We ran HSE06 on Sr2ScWS3O3 in Cm, #8 and found that its volume is 17.8 Å³/atom.
We ran PBEsol on CdAs2 in Pna21 and found that its lowest optical phonon at the zone centre (negative if imaginary) is 39.48 cm⁻¹, its mean lattice thermal conductivity at 300 K is 4.357 W/(m K) and its mean lattice thermal conductivity at 300 K with a single isotope of each element is 4.387 W/(m K).
When PbSnSSe in R3m is calculated with B1WC, the calculated band gap is 0.36 eV.
When In3GaTe2Se2 in Cm, #8 is calculated with rVV10, the volume is 32.9 Å³/atom.